At the r2SCAN level, Na₂CrH₅ [#62] shows a distance between the nearest chromium and hydrogen atoms of 1.68 angstrom and a distance between the nearest sodium and hydrogen atoms of 2.28 angstrom.
According to r2SCAN, Co₂NiGa₃ [#123] has a distance between the nearest cobalt and gallium atoms of 2.47 angstrom and a distance between the nearest nickel and gallium atoms of 2.49 angstrom.
According to r2SCAN, Ca₅PtAg₄ [#123] has a distance between the nearest calcium and platinum atoms of 3.04 angstrom and a distance between the nearest calcium and silver atoms of 3.17 angstrom.
At the r2SCAN level, AgCuSnF₆ [#163] shows a distance between the nearest tin and fluorine atoms of 1.99 angstrom, a distance between the nearest copper and fluorine atoms of 2.22 angstrom and a distance between the nearest silver and fluorine atoms of 2.47 angstrom.